Relaxed structures from a DFT study of a Si dangling bond (backed by three O) near the interface of SiO2 on Si(001) (model 4)

They can include metastable forms and reference structures, such as a clean host or a free molecule. Learned potentials proposed many of the starting structures, and made any amorphous part.

A reaction's end (H7O110Si165, net moment 1 μB), relaxed in r2SCAN:
282
Lattice="11.5491 0 0 0 11.5491 0 0.6552 -0.0234 34.7783" pbc="T T T"
Si 10.501 0.011 0.223
O 7.765 7.342 0.249
Si 6.178 11.21 0.358
O 9.93 1.5 0.52
Si 6.211 7.722 0.537
Si 1.319 0.002 0.77
Si 1.331 3.953 0.791
O 6.252 1.2 0.889
Si 10.488 4.202 0.923
Si 1.494 7.691 1.047
O 5.55 6.345 1.08
Si 10.649 7.71 1.051
O 9.706 10.755 1.387
O 5.909 3.771 1.66
Si 1.871 1.95 2.014
Si 9.826 2.264 2.003
Si 6.004 9.548 2.018
Si 5.98 2.197 2.163
Si 1.991 5.723 2.225
Si 1.944 9.693 2.151
Si 5.852 5.296 2.288
Si 9.952 5.913 2.346
Si 9.884 9.445 2.359
Si 3.914 1.878 3.325
Si 4.005 9.594 3.344
Si 7.931 1.944 3.44
Si 0.086 1.917 3.526
Si 7.88 5.721 3.475
Si 7.846 9.503 3.51
Si 3.927 5.629 3.574
Si 0.204 9.626 3.728
Si 0.218 5.75 3.758
Si 3.998 11.515 4.747
Si 3.981 7.666 4.786
Si 7.891 11.516 4.78
Si 3.924 3.701 4.877
Si 7.909 3.814 4.874
Si 7.815 7.613 4.888
Si 0.154 0.038 4.96
Si 0.142 3.773 4.979
Si 0.198 7.688 5.042
Si 5.933 11.532 6.132
Si 5.916 3.782 6.171
Si 5.878 7.65 6.205
Si 2.128 11.53 6.234
Si 2.073 3.75 6.308
Si 9.765 3.805 6.304
Si 2.15 7.675 6.3
Si 9.746 7.653 6.266
Si 9.748 11.52 6.253
Si 5.912 9.601 7.534
Si 5.933 1.876 7.556
Si 9.751 1.875 7.638
Si 2.108 5.717 7.615
Si 5.896 5.711 7.552
Si 9.768 5.738 7.63
Si 2.113 9.612 7.628
Si 9.754 9.583 7.604
Si 2.101 1.854 7.662
Si 7.817 5.731 8.936
Si 7.818 9.577 8.934
Si 4.042 1.888 8.975
Si 7.821 1.884 8.972
Si 11.693 1.861 8.98
Si 4.021 5.71 8.974
Si 11.713 5.728 8.957
Si 4.038 9.602 8.981
Si 11.696 9.575 8.955
Si 7.828 3.827 10.317
Si 11.703 3.807 10.325
Si 4.028 7.642 10.323
Si 7.825 7.648 10.305
Si 11.708 7.64 10.322
Si 4.033 11.529 10.342
Si 7.821 11.488 10.298
Si 11.672 11.49 10.33
Si 4.032 3.804 10.352
Si 2.071 11.491 11.649
Si 2.085 3.791 11.684
Si 5.947 3.834 11.728
Si 9.759 3.833 11.671
Si 2.093 7.618 11.677
Si 5.936 7.633 11.714
Si 9.761 7.643 11.661
Si 5.95 11.52 11.71
Si 9.725 11.506 11.669
Si 2.053 1.852 13.015
Si 9.705 1.906 13.01
Si 2.095 9.561 12.992
Si 5.906 9.576 13.035
Si 9.755 9.57 13.005
Si 6.008 1.906 13.064
Si 2.098 5.697 13.073
Si 5.951 5.733 13.139
Si 9.752 5.742 13.071
Si 4.033 1.791 14.29
Si 11.622 1.869 14.326
Si 11.717 9.59 14.313
Si 11.695 5.726 14.407
Si 3.979 9.508 14.396
Si 7.832 9.602 14.36
Si 7.89 2.012 14.534
Si 4.003 5.697 14.489
Si 7.878 5.761 14.537
Si 3.982 3.648 15.68
Si 11.602 3.763 15.716
Si 11.67 7.707 15.7
Si 4.061 11.445 15.694
Si 7.931 11.526 15.696
Si 11.717 11.503 15.681
Si 3.931 7.644 15.845
Si 7.791 7.752 15.799
Si 7.997 3.93 16.077
Si 2.018 3.373 16.848
Si 2.118 0.294 16.932
Si 6.025 0.048 17.008
Si 9.755 8.096 17.029
Si 9.83 11.241 17.041
O 6.782 3.993 17.215
Si 5.875 7.602 17.177
Si 1.903 7.806 17.301
Si 5.429 3.107 17.436
Si 9.958 3.919 17.42
O 5.941 1.575 17.55
O 2.038 1.847 17.458
O 9.771 9.669 17.513
H 5.908 6.26 17.813
H 0.633 8.505 18.003
O 1.995 4.388 18.106
O 6.221 10.634 18.323
O 2.165 10.926 18.266
O 9.887 0.629 18.404
O 9.764 7.14 18.351
Si 1.829 5.903 18.633
O 4.63 3.311 18.839
Si 5.686 9.199 18.88
Si 2.553 9.481 18.883
Si 9.848 2.166 18.994
Si 10.345 5.756 18.977
O 4.123 9.396 19.247
O 0.373 5.923 19.356
O 3.123 6.11 19.571
O 8.45 2.328 19.808
H 9.886 10.4 19.912
O 11.052 2.421 20.07
O 10.244 9.565 20.219
O 6.431 8.803 20.275
O 1.787 9.45 20.31
Si 4.585 2.818 20.388
O 9.611 5.551 20.409
O 5.439 6.398 20.715
O 0.926 0.413 20.832
O 6.043 2.266 20.762
O 3.616 1.603 20.866
Si 3.974 5.74 20.878
Si 7.571 2.413 21.158
O 4.144 4.159 21.18
Si 6.353 7.58 21.343
Si 11.711 1.725 21.377
Si 1.431 10.543 21.453
O 7.835 7.052 21.625
Si 9.316 6.433 21.742
Si 10.403 9.238 21.789
O 7.742 3.822 21.943
O 10.391 7.622 21.945
O 3.117 6.378 22.075
O 8.01 1.266 22.221
O 1.008 2.814 22.244
Si 3.649 0.808 22.324
O 2.757 10.986 22.282
O 10.596 1.124 22.371
O 11.814 9.847 22.35
O 9.136 9.869 22.586
H 5.016 0.434 22.68
O 5.672 8.003 22.748
O 9.38 5.465 23.052
Si 9.278 1.379 23.242
Si 8.463 4.166 23.353
O 3.07 1.832 23.454
Si 1.911 2.951 23.607
Si 2.839 6.017 23.611
O 2.524 4.441 23.783
O 9.319 2.882 23.852
O 1.555 6.908 24.052
Si 8.755 10.249 24.104
Si 5.389 7.56 24.276
O 7.167 10.154 24.343
O 9.181 0.249 24.383
O 4.196 6.468 24.403
O 7.358 4.463 24.496
O 1.034 2.657 24.947
O 6.749 6.951 24.936
O 9.546 9.211 25.041
O 5.037 8.883 25.144
Si 0.919 7.094 25.517
Si 7.243 5.587 25.642
Si 6.124 10.016 25.569
O 11.17 6.135 25.736
O 5.245 2.429 25.922
O 11.971 8.608 25.861
O 5.322 11.383 25.858
H 5.48 3.307 26.244
Si 10.469 9.051 26.349
O 8.653 5.704 26.402
Si 0.935 2.317 26.521
O 2.109 6.582 26.487
Si 5.519 1.125 26.818
O 11.27 1.289 26.793
O 6.138 5.141 26.76
Si 10.061 6.264 26.921
O 6.998 9.558 26.873
O 2.293 1.597 27.008
O 10.374 10.415 27.165
O 9.906 7.84 27.277
O 7.027 1.052 27.396
O 0.72 3.633 27.435
Si 10.656 0.268 27.88
O 2.705 10.704 27.922
Si 2.599 6.605 28.016
O 4.537 1.038 28.126
Si 5.728 5.934 28.127
O 4.136 6.131 28.137
Si 2.95 0.741 28.198
O 10.578 5.457 28.224
O 6.569 7.314 28.228
O 4.874 9.257 28.232
Si 6.448 8.931 28.26
O 9.355 0.972 28.507
O 2.467 8.129 28.515
Si 11.921 4.645 28.645
Si 3.359 9.451 28.698
Si 7.823 1.357 28.757
O 1.633 5.643 28.877
O 7.626 2.926 29.11
O 11.641 11.454 29.103
O 6.179 5.093 29.415
O 7.233 9.542 29.531
O 2.305 1.11 29.659
O 7.25 0.545 30.026
O 11.661 3.909 30.047
Si 6.732 3.771 30.147
Si 0.954 0.466 30.339
O 3.435 9.762 30.264
O 5.441 2.965 30.715
Si 7.307 10.642 30.73
H 7.086 6.862 30.751
O 11.602 1.546 31.126
O 7.65 4.233 31.398
O 1.329 10.815 31.367
Si 11.654 3.125 31.454
O 6.889 7.469 31.469
Si 2.543 9.771 31.595
O 8.678 10.584 31.604
O 6.036 10.517 31.717
O 2.011 8.29 31.998
Si 5.001 2.604 32.24
O 4.355 7.104 32.218
O 4.517 1.079 32.32
O 1.431 3.303 32.34
O 10.425 3.63 32.366
Si 5.906 7.01 32.662
O 3.592 10.228 32.733
Si 4.937 11.117 32.734
O 3.898 3.645 32.775
O 2.195 5.721 32.787
Si 2.867 7.19 32.843
Si 7.175 4.206 32.962
O 9.538 8.725 33.149
Si 9.217 10.309 33.11
O 6.305 2.856 33.18
Si 2.447 4.171 33.236
O 6.239 5.507 33.166
O 10.05 6.111 33.266
O 10.604 11.071 33.531
Si 10.003 4.514 33.665
O 6.144 8.04 33.897
O 8.435 4.173 33.951
Si 9.777 7.468 34.132
O 8.089 10.795 34.178
O 5.48 11.108 34.247
H 2.739 0.053 34.294
O 2.926 7.665 34.38

A reaction's end (H7O110Si165, net moment 1 μB), relaxed in r2SCAN:
282
Lattice="11.5491 0 0 0 11.5491 0 0.6552 -0.0234 34.7783" pbc="T T T"
Si 10.503 0.016 0.22
O 7.765 7.351 0.239
Si 6.182 11.211 0.362
O 9.93 1.504 0.515
Si 6.213 7.728 0.538
Si 1.321 0.006 0.768
Si 1.334 3.954 0.791
O 6.255 1.203 0.883
Si 10.493 4.205 0.922
Si 1.497 7.693 1.047
O 5.555 6.346 1.075
Si 10.653 7.715 1.05
O 9.704 10.753 1.374
O 5.914 3.773 1.65
Si 1.878 1.952 2.012
Si 9.829 2.267 2.001
Si 6.01 9.551 2.021
Si 1.952 9.696 2.146
Si 5.986 2.201 2.159
Si 1.997 5.726 2.224
Si 5.856 5.297 2.285
Si 9.956 5.917 2.343
Si 9.888 9.45 2.356
Si 3.921 1.881 3.323
Si 4.01 9.598 3.345
Si 7.936 1.948 3.436
Si 0.091 1.922 3.522
Si 7.884 5.724 3.471
Si 7.853 9.507 3.51
Si 3.934 5.63 3.572
Si 0.21 9.633 3.721
Si 0.223 5.754 3.754
Si 4.005 11.519 4.747
Si 3.989 7.668 4.785
Si 7.896 11.521 4.778
Si 3.931 3.704 4.876
Si 7.915 3.817 4.871
Si 7.821 7.615 4.885
Si 0.163 0.043 4.956
Si 0.149 3.777 4.976
Si 0.205 7.693 5.036
Si 5.941 11.536 6.132
Si 5.923 3.785 6.168
Si 5.885 7.652 6.203
Si 2.134 11.536 6.232
Si 9.756 11.524 6.247
Si 2.079 3.755 6.306
Si 9.772 3.808 6.3
Si 2.156 7.679 6.297
Si 9.754 7.656 6.261
Si 5.904 5.712 7.548
Si 5.92 9.604 7.529
Si 5.94 1.88 7.555
Si 9.76 1.878 7.632
Si 2.115 5.72 7.612
Si 9.776 5.742 7.624
Si 2.12 9.617 7.621
Si 9.763 9.587 7.598
Si 2.108 1.86 7.659
Si 7.826 5.733 8.931
Si 7.826 9.58 8.929
Si 11.704 9.578 8.949
Si 4.049 1.896 8.975
Si 7.833 1.888 8.969
Si 11.701 1.866 8.977
Si 0.169 5.731 8.955
Si 4.029 5.713 8.972
Si 4.046 9.607 8.974
Si 7.845 3.832 10.314
Si 11.708 3.81 10.326
Si 4.035 7.648 10.317
Si 11.716 7.644 10.318
Si 7.836 7.65 10.298
Si 4.041 11.533 10.338
Si 7.831 11.492 10.294
Si 11.681 11.493 10.324
Si 4.041 3.81 10.359
Si 2.079 11.493 11.641
Si 2.088 3.801 11.682
Si 5.966 3.834 11.723
Si 9.768 3.843 11.678
Si 2.101 7.62 11.668
Si 5.946 7.636 11.699
Si 9.768 7.645 11.654
Si 5.958 11.526 11.703
Si 9.736 11.513 11.663
Si 2.057 1.856 13.002
Si 9.704 1.909 13.011
Si 2.106 9.56 12.984
Si 5.916 9.58 13.018
Si 9.765 9.574 12.996
Si 6.019 1.908 13.065
Si 2.104 5.708 13.074
Si 5.973 5.739 13.121
Si 9.775 5.755 13.083
Si 4.035 1.801 14.278
Si 11.623 1.891 14.318
Si 11.718 9.597 14.308
Si 11.711 5.756 14.438
Si 3.996 9.502 14.383
Si 7.846 9.612 14.351
Si 4.029 5.677 14.464
Si 7.896 5.772 14.539
Si 7.899 1.999 14.556
Si 3.984 3.648 15.687
Si 11.626 3.774 15.721
Si 11.728 7.747 15.742
Si 4.06 11.447 15.665
Si 7.912 11.498 15.733
Si 11.722 11.515 15.657
Si 3.987 7.615 15.812
Si 7.809 7.775 15.798
Si 7.997 3.935 16.063
Si 2.122 0.29 16.9
Si 2.026 3.357 16.869
Si 5.98 0.044 17.026
Si 9.784 8.063 17.004
Si 9.849 11.334 17.029
O 6.798 3.985 17.22
Si 5.906 7.592 17.18
Si 2.046 7.702 17.166
Si 5.439 3.107 17.43
Si 9.961 3.961 17.387
O 2.05 1.826 17.468
O 5.934 1.569 17.578
O 9.869 9.694 17.734
H 5.973 6.26 17.834
O 1.982 4.323 18.174
O 2.143 10.889 18.213
O 9.882 0.694 18.406
O 9.779 7.214 18.401
O 6.091 10.633 18.359
Si 1.853 5.875 18.589
O 4.652 3.336 18.839
Si 2.438 9.408 18.79
H 9.97 9.664 18.77
Si 10.359 5.776 18.943
Si 5.585 9.171 18.871
Si 9.828 2.243 18.988
O 3.999 9.264 19.196
O 0.386 5.992 19.29
O 3.107 6.126 19.568
O 8.419 2.36 19.796
O 11.013 2.489 20.086
O 1.62 9.437 20.201
O 9.963 9.863 20.23
O 6.322 8.812 20.284
H 9.479 10.698 20.274
Si 4.566 2.823 20.374
O 9.622 5.54 20.372
O 5.411 6.366 20.733
O 0.892 0.453 20.76
O 3.608 1.584 20.817
O 6.021 2.299 20.805
Si 3.936 5.727 20.878
Si 7.557 2.457 21.156
O 4.079 4.143 21.173
Si 6.301 7.574 21.334
Si 1.373 10.563 21.345
Si 11.692 1.755 21.359
O 7.806 7.066 21.547
Si 9.283 6.452 21.668
O 10.333 7.69 21.76
Si 10.309 9.298 21.762
O 7.752 3.868 21.931
O 3.091 6.367 22.081
O 8.014 1.306 22.212
O 0.994 2.819 22.244
O 11.733 9.896 22.246
O 2.715 10.952 22.167
Si 3.62 0.77 22.26
O 10.589 1.113 22.348
H 4.974 0.365 22.627
O 9.071 9.883 22.611
O 5.666 7.99 22.759
O 9.379 5.535 23.012
Si 9.285 1.416 23.229
Si 8.487 4.215 23.333
O 3.042 1.779 23.407
Si 1.914 2.925 23.601
Si 2.831 5.992 23.617
O 9.363 2.931 23.806
O 2.546 4.408 23.784
O 1.534 6.867 24.054
Si 8.726 10.29 24.139
Si 5.377 7.554 24.288
O 9.172 0.29 24.376
O 4.184 6.461 24.407
O 7.142 10.196 24.374
O 7.394 4.483 24.491
O 1.047 2.632 24.946
O 6.741 6.952 24.944
O 9.538 9.246 25.046
O 5.024 8.882 25.147
Si 0.906 7.077 25.52
Si 6.096 10.02 25.595
Si 7.242 5.59 25.652
O 11.152 6.127 25.742
O 11.96 8.599 25.834
O 5.228 2.426 25.924
O 5.284 11.379 25.887
H 5.459 3.305 26.246
Si 10.471 9.057 26.348
O 8.642 5.713 26.426
Si 0.937 2.321 26.529
O 2.097 6.578 26.491
Si 5.503 1.129 26.833
O 11.266 1.301 26.803
O 6.127 5.131 26.751
Si 10.054 6.268 26.938
O 6.985 9.554 26.883
O 2.289 1.604 27.03
O 10.399 10.42 27.163
O 9.905 7.849 27.274
O 7.017 1.054 27.391
O 0.716 3.653 27.416
Si 10.659 0.273 27.89
O 2.711 10.71 27.929
Si 2.594 6.607 28.02
O 4.533 1.056 28.147
Si 5.722 5.926 28.124
O 4.13 6.133 28.127
Si 2.947 0.747 28.221
O 10.578 5.467 28.238
O 6.567 7.303 28.215
O 4.869 9.245 28.241
Si 6.443 8.918 28.273
O 9.344 0.957 28.502
O 2.458 8.134 28.508
Si 11.922 4.645 28.648
Si 3.354 9.451 28.706
Si 7.814 1.348 28.758
O 1.632 5.644 28.882
O 7.626 2.916 29.114
O 11.642 11.46 29.111
O 6.168 5.074 29.401
O 7.234 9.529 29.537
O 2.301 1.11 29.678
O 7.236 0.53 30.018
O 11.666 3.888 30.036
Si 6.727 3.762 30.148
O 3.427 9.762 30.27
Si 0.949 0.465 30.358
O 5.439 2.954 30.715
Si 7.304 10.632 30.736
H 7.163 6.81 30.815
O 11.593 1.542 31.138
O 7.644 4.241 31.393
O 1.324 10.809 31.376
Si 11.655 3.125 31.459
O 6.883 7.461 31.463
Si 2.539 9.766 31.605
O 8.678 10.587 31.601
O 6.032 10.504 31.718
O 2.008 8.283 31.997
Si 5.003 2.596 32.243
O 4.356 7.108 32.213
O 4.522 1.07 32.318
O 1.438 3.3 32.332
O 10.428 3.645 32.358
Si 5.905 7.01 32.665
O 3.591 10.222 32.737
Si 4.938 11.11 32.742
O 3.901 3.636 32.775
O 2.201 5.715 32.777
Si 2.869 7.184 32.843
Si 7.175 4.207 32.962
O 9.545 8.731 33.142
Si 9.22 10.314 33.11
O 6.311 2.852 33.174
Si 2.449 4.166 33.239
O 6.235 5.504 33.164
O 10.05 6.118 33.261
O 10.605 11.081 33.523
Si 10.008 4.523 33.666
O 8.439 4.176 33.944
O 6.139 8.041 33.897
Si 9.782 7.476 34.132
O 8.088 10.797 34.171
H 2.736 0.063 34.288
O 5.483 11.104 34.251
O 2.929 7.66 34.377

A reaction's end (H7O110Si165, net moment 1 μB), relaxed in r2SCAN:
282
Lattice="11.5491 0 0 0 11.5491 0 0.6552 -0.0234 34.7783" pbc="T T T"
Si 10.504 0.018 0.222
O 7.766 7.348 0.25
Si 6.18 11.217 0.359
O 9.933 1.508 0.515
Si 6.212 7.729 0.536
Si 1.321 0.009 0.767
Si 1.334 3.959 0.793
O 6.252 1.207 0.887
Si 10.491 4.209 0.922
Si 1.496 7.697 1.045
Si 10.651 7.718 1.046
O 5.548 6.354 1.082
O 9.71 10.765 1.388
O 5.908 3.778 1.658
Si 1.873 1.955 2.013
Si 9.827 2.27 2
Si 6.006 9.555 2.016
Si 1.946 9.699 2.147
Si 5.98 2.204 2.16
Si 1.992 5.73 2.226
Si 5.851 5.303 2.287
Si 9.954 5.922 2.343
Si 9.886 9.452 2.355
Si 3.915 1.885 3.323
Si 4.006 9.601 3.342
Si 7.932 1.951 3.435
Si 0.086 1.922 3.523
Si 7.88 5.729 3.47
Si 7.847 9.51 3.506
Si 3.928 5.635 3.574
Si 0.206 9.632 3.724
Si 0.218 5.757 3.756
Si 3.999 11.522 4.745
Si 3.981 7.673 4.784
Si 7.891 11.523 4.776
Si 3.924 3.707 4.876
Si 7.908 3.821 4.867
Si 7.815 7.62 4.884
Si 0.155 0.044 4.956
Si 0.142 3.779 4.974
Si 0.199 7.695 5.039
Si 5.935 11.539 6.13
Si 5.917 3.788 6.166
Si 5.879 7.657 6.201
Si 2.128 11.535 6.231
Si 9.748 11.526 6.247
Si 2.071 3.755 6.305
Si 9.763 3.812 6.295
Si 2.15 7.681 6.297
Si 9.746 7.66 6.26
Si 5.896 5.717 7.545
Si 5.913 9.609 7.531
Si 5.935 1.885 7.554
Si 9.747 1.884 7.627
Si 2.106 5.721 7.611
Si 9.766 5.744 7.621
Si 2.112 9.618 7.625
Si 9.753 9.589 7.599
Si 2.099 1.859 7.66
Si 7.817 5.736 8.928
Si 7.819 9.583 8.932
Si 11.694 9.58 8.95
Si 4.043 1.898 8.971
Si 7.825 1.891 8.969
Si 11.685 1.868 8.971
Si 4.021 5.715 8.966
Si 11.708 5.733 8.95
Si 4.039 9.611 8.976
Si 7.834 3.835 10.312
Si 11.699 3.812 10.316
Si 4.029 7.647 10.312
Si 11.705 7.644 10.316
Si 7.827 7.651 10.298
Si 4.032 11.539 10.335
Si 7.821 11.495 10.296
Si 11.656 11.497 10.32
Si 4.032 3.814 10.35
Si 2.058 11.518 11.623
Si 2.079 3.808 11.675
Si 5.954 3.836 11.72
Si 9.762 3.839 11.67
Si 2.094 7.624 11.662
Si 5.938 7.632 11.703
Si 9.758 7.642 11.659
Si 5.95 11.527 11.706
Si 9.719 11.501 11.679
Si 2.072 9.583 12.945
Si 2.045 1.871 13.003
Si 9.702 1.909 13.007
Si 5.901 9.575 13.018
Si 9.733 9.557 13.02
Si 6.006 1.912 13.063
Si 2.102 5.713 13.073
Si 5.97 5.733 13.129
Si 9.774 5.745 13.075
Si 4.024 1.805 14.277
Si 11.617 1.895 14.32
Si 3.957 9.533 14.339
Si 11.716 9.599 14.295
Si 11.71 5.76 14.43
Si 7.801 9.583 14.382
Si 7.891 1.996 14.534
Si 4.027 5.684 14.472
Si 7.896 5.743 14.532
Si 11.699 11.513 15.647
Si 3.983 3.648 15.69
Si 11.615 3.786 15.724
Si 3.865 7.66 15.728
Si 11.731 7.749 15.729
Si 4.041 11.448 15.658
Si 7.908 11.51 15.706
Si 7.814 7.716 15.817
Si 8.008 3.913 16.072
Si 2.098 0.274 16.894
Si 2.02 3.354 16.863
Si 5.982 0.015 16.994
Si 9.803 8.129 17.001
Si 9.827 11.268 17.032
O 6.793 3.952 17.207
Si 2.024 7.699 17.186
O 2.036 1.818 17.44
Si 5.432 3.082 17.438
Si 9.967 3.973 17.416
H 5.318 6.277 17.417
O 5.901 1.535 17.567
Si 6.382 7.29 17.649
O 9.793 9.694 17.552
O 1.995 4.315 18.166
O 2.142 10.88 18.208
O 9.895 0.727 18.317
O 6.132 10.548 18.27
O 9.863 7.258 18.385
Si 1.863 5.86 18.609
H 7.337 6.586 18.557
O 4.647 3.323 18.84
Si 2.458 9.408 18.799
Si 5.646 9.129 18.903
Si 9.856 2.216 18.987
Si 10.369 5.814 18.957
O 4.042 9.203 19.047
O 0.403 5.964 19.315
H 9.873 9.469 19.516
O 3.116 6.105 19.584
O 8.449 2.375 19.782
O 11.047 2.44 20.08
O 1.767 9.442 20.262
O 10.326 9.872 20.26
Si 4.601 2.829 20.389
O 9.616 5.593 20.376
O 6.28 8.929 20.397
O 5.422 6.45 20.714
O 0.97 0.447 20.816
O 6.055 2.266 20.761
O 3.626 1.619 20.86
Si 3.977 5.752 20.889
Si 7.584 2.438 21.142
O 4.178 4.174 21.184
Si 11.724 1.733 21.373
Si 6.315 7.632 21.376
Si 1.44 10.553 21.406
O 7.823 7.124 21.554
Si 9.294 6.485 21.7
Si 10.406 9.304 21.76
O 7.738 3.851 21.925
O 10.368 7.679 21.858
O 3.132 6.375 22.101
O 8.043 1.296 22.198
O 1.012 2.834 22.24
O 2.791 10.958 22.219
Si 3.652 0.798 22.304
O 11.828 9.877 22.327
O 10.634 1.121 22.388
O 9.139 9.882 22.595
H 5.021 0.44 22.671
O 5.674 7.977 22.811
O 9.349 5.527 23.018
Si 9.302 1.403 23.226
Si 8.471 4.198 23.328
O 3.046 1.796 23.445
Si 1.911 2.938 23.606
Si 2.849 5.999 23.633
O 9.351 2.922 23.808
O 2.547 4.419 23.792
O 1.556 6.884 24.064
Si 8.757 10.274 24.107
Si 5.388 7.543 24.335
O 9.169 0.281 24.376
O 4.192 6.453 24.448
O 7.169 10.159 24.356
O 7.378 4.469 24.492
O 1.036 2.653 24.951
O 6.751 6.94 24.99
O 9.553 9.241 25.046
O 5.044 8.875 25.189
Si 0.918 7.082 25.525
Si 6.132 10.018 25.586
Si 7.257 5.565 25.663
O 11.168 6.125 25.741
O 5.226 2.431 25.917
O 11.97 8.598 25.861
O 5.324 11.383 25.869
H 5.46 3.309 26.239
Si 10.472 9.052 26.349
O 8.664 5.675 26.428
Si 0.934 2.316 26.525
O 2.103 6.574 26.503
Si 5.514 1.133 26.818
O 11.263 1.295 26.799
O 6.152 5.108 26.778
Si 10.067 6.26 26.932
O 7.012 9.569 26.891
O 2.287 1.589 27.016
O 10.392 10.409 27.179
O 9.898 7.838 27.268
O 7.025 1.078 27.391
O 0.724 3.635 27.439
Si 10.658 0.268 27.887
O 2.715 10.7 27.93
Si 2.61 6.598 28.025
O 4.538 1.045 28.13
Si 5.739 5.924 28.132
O 4.147 6.124 28.132
Si 2.952 0.739 28.205
O 10.599 5.472 28.24
O 6.578 7.306 28.22
O 4.887 9.253 28.248
Si 6.46 8.924 28.268
O 9.35 0.959 28.512
O 2.481 8.123 28.525
Si 11.935 4.644 28.653
Si 3.37 9.447 28.706
Si 7.821 1.358 28.758
O 1.654 5.632 28.893
O 7.638 2.925 29.127
O 11.646 11.463 29.109
O 6.188 5.096 29.429
O 7.244 9.526 29.545
O 2.312 1.108 29.668
O 7.236 0.535 30.015
O 11.668 3.904 30.052
Si 6.74 3.771 30.158
Si 0.959 0.468 30.348
O 3.44 9.763 30.273
O 5.447 2.965 30.723
Si 7.308 10.638 30.731
H 7.087 6.846 30.754
O 11.607 1.544 31.138
O 7.654 4.234 31.412
O 1.331 10.814 31.373
Si 11.656 3.125 31.462
O 6.896 7.456 31.472
Si 2.546 9.771 31.6
O 8.679 10.597 31.606
O 6.039 10.512 31.721
O 2.012 8.289 32.001
Si 5.005 2.602 32.245
O 4.358 7.103 32.217
O 4.521 1.077 32.321
O 1.431 3.303 32.351
O 10.425 3.633 32.369
Si 5.909 7.007 32.664
O 3.593 10.227 32.739
Si 4.94 11.115 32.737
O 3.9 3.642 32.778
O 2.199 5.722 32.788
Si 2.871 7.189 32.843
Si 7.175 4.207 32.974
O 9.536 8.731 33.147
Si 9.218 10.316 33.11
O 6.306 2.855 33.189
Si 2.45 4.172 33.24
O 6.236 5.505 33.178
O 10.047 6.115 33.265
O 10.607 11.075 33.531
Si 10.003 4.518 33.666
O 6.146 8.043 33.894
O 8.437 4.175 33.961
Si 9.776 7.473 34.13
O 8.093 10.802 34.18
O 5.482 11.109 34.25
H 2.742 0.063 34.291
O 2.933 7.665 34.381
